Simulation summary

When the gas-phase oxidative addition MoCp2 + CH3OH → MoH(CH3O)Cp2 is calculated with PBE0-D3(BJ)//ωB97X-D3(BJ) (remark: the same calculation in ωB97M-V missed its lab check on transition metals' reaction enthalpies), the ΔrH(298 K) is -80.7 kJ mol⁻¹.

We ran DFT (r2SCAN) on Al-terminated θ-CuAl2(110) with one adsorbed H atom per cell (cut with its top layer 1.35 Å above the next (Al) layer, termination variant 1, 163 Å² surface cell) and found that its average Al-H bonding distance, added atoms to substrate atoms is 1.78 Å.

When H abstraction from BH3* forming BH2* and H* on Ru(0001) functionalized with 2.5 acac per nm² (1.59 nm² cell, acac: acetylacetonate) is calculated with optB88-vdW//rev-vdW-DF2 (remark: the same calculation in rev-vdW-DF2 missed its lab check on clean surfaces' barriers; the clean surface's cell may differ in width; the top lies below the separated reactants or products), the transition-state destabilization relative to the clean surface, both energies referenced to the gas (positive = less stable) is -0.03 eV.

When TiSi2 [Cmcm] (0.2 atomic percent excess silicon) is calculated with r2SCAN + transition-state theory with r2SCAN vibrations (remark: this method missed its lab check on diffusion in compounds; leaves out a mechanism that could be faster; a lower path may exist), the -d ln D/d(1/kBT) at 300 °C, D being the net-transport (not tracer) diffusivity of Si along b is 3.13 eV, the base-10 logarithm of the net-transport diffusion coefficient of silicon along [010], as distinct from its tracer value, in cm²/s at 100 °C is -41.5, the base-10 logarithm of the net-transport diffusion coefficient of silicon along [010], as distinct from its tracer value, in cm²/s at 300 °C is -26.7, the base-10 logarithm of the net-transport diffusion coefficient of silicon along [010], as distinct from its tracer value, in cm²/s at 400 °C is -22.7, the Arrhenius prefactor for net Si transport diffusivity (not tracer diffusivity) along b is 5 cm²/s and the ΔV* for Si diffusion ∥ b (net transport, not tracer) is 1.33 atomic volumes.

We ran r2SCAN-D4/SMD//B3LYP-D4 on the aqueous oxidation of the Si-Ge bond of SiH2(OH)-Ge(GeH3)3 (a cluster model of SiGe) by peracetic acid (3 further explicit waters, etchant at 1 mol/L, multistep oxidation) (remark: this method missed its lab check) and found that its Gibbs free energy of the reactant complex relative to the separated reactants at 25 °C is 15.9 kJ mol⁻¹, its ΔG of the first intermediate (adduct) vs. separated reactants at 25 °C is 56.1 kJ mol⁻¹, its Gibbs free energy of the second intermediate (adduct) relative to the separated reactants at 25 °C is 33.6 kJ mol⁻¹, its Gibbs energy of the third transition state relative to the separated reactants (Si-O forms, Ge-O forms, Si-Ge breaks and O-O breaks, 25 °C) is 34.4 kJ/mol and its free energy of the product complex with respect to the isolated reactants at 25 °C is -417.2 kJ mol⁻¹.

When the gas-phase reaction SiH2I2 + NH3 → SiH2I(NH2) + HI is calculated with transition-state theory on ωB97M-V//PBE0-D3(BJ) (remark: not checked against measurements; the barrier from the reactants' complex may be much higher), the common logarithm of the pseudo-unimolecular rate constant in s⁻¹ at 200 °C with the co-reactant at 100 Pa is 0.5, the common logarithm of the pseudo-unimolecular rate constant in s⁻¹ at 300 °C with the co-reactant at 100 Pa is 0.9 and the common logarithm of the pseudo-unimolecular rate constant in s⁻¹ at 400 °C with the co-reactant at 100 Pa is 1.1.

When a peroxide defect formed by hole self-trapping (charge state +2) in amorphous In-Ga-Zn-O (In:Ga:Zn = 4:1:1) (on atoms within a few Å of an O site at the top of the valence band, originally bonded to Ga at 1.83 Å, Zn at 1.94 Å, Zn at 2.10 Å, In at 2.17 Å, Fermi level at the conduction band minimum, against the perfect film) is calculated with hybrid DFT (HSE06) (remark: a learned potential made the glass; not checked against measurements, and a related check on crystals missed; one site in one model), the energy required to form the defect in charge state +2 is 2.63 eV.

We ran DFT (r2SCAN) on a-In-Ga-Zn-O (In:Ga:Zn = 3:2:1) containing an O_i defect (site hosting a peroxide anion at net defect charge 0, cation–O distances 1.86 Å (Ga) and 2.18 Å (In) for one atom, 2.16 Å (Ga) and 2.17 Å (In) for the other) (remark: a learned potential made the glass; not checked against measurements, and a related check on crystals missed; the RPA puts such levels lower in energy; one site in one model) and found that its (0/-2) level's depth below the conduction band minimum is 0.44 eV.

When gaseous CoH(CH3)(CO)2(NO) is calculated with ωB97X-D3(BJ) (remark: spin-contaminated; a species has a lower, rearranged form), the μ is 0.18 D.

We ran rev-vdW-DF2 on r2SCAN+rVV10 geometries on one N2 molecule in hydrogenated amorphous silicon nitride (SiN:H) with 20% H (modelled as Si44N62H26) (at one cell's lowest site, centred 2.9 Å from the nearest atom of the undisturbed glass, closest contact N to H 2.42 Å) (remark: not checked against measurements; the glass is a bond-switching model; for the intact gas, which may also react with the glass) and found that its E_sol (vs. free gas, < 0 if bound) is -0.36 eV.

We ran DFT (r2SCAN) on the O atom (of those within 4 Å) whose 1s level changes most at an O vacancy (charge +2) in low-density non-crystalline InGaZnO4 (mass density 5.53 g/cm³) (remark: such values missed their lab check; a learned potential made the glass; some sites include a lasting rearrangement of the glass) and found that its mean absolute ¹⁷O NQCC (C_Q) of 32 oxygen sites is 4.24 MHz, its smallest magnitude of C_Q = e²qQ/h for ¹⁷O among 32 sites is 1.73 MHz, its maximum absolute nuclear quadrupole coupling constant C_Q of oxygen-17 among 32 sites is 6.96 MHz, its SD (1σ) of abs(C_Q) for ¹⁷O over 32 sites is 1.51 MHz, its mean abs(C_Q) of ¹⁷O bonded to 2 In and 1 Ga (5 sites) is 5.62 MHz and its size of the quadrupole coupling C_Q of ¹⁷O (mean over the 3 sites where it's bonded to 2 In, 1 Ga and 1 Zn) is 3.87 MHz.

We ran ωB97X-D3(BJ) on the product complex for the gas-phase silylation reaction InCl3 + Si2H6 → In(SiH3)Cl2 + SiH3Cl (total electron spin 0) and found that its In–Cl separation for the bond that undergoes scission in the reaction is 2.75 Å, its In-Cl MBO (bond broken on reaction) is 0.27, its interatomic distance for the Si–Si bond that undergoes cleavage is 5.75 Å, its breaking Si–Si bond order from Mayer analysis is 0.00, its In-Si bond distance (bond that forms during the reaction) is 2.52 Å and its bond order (Mayer) of the In–Si bond formed on going from reactants to products is 0.94.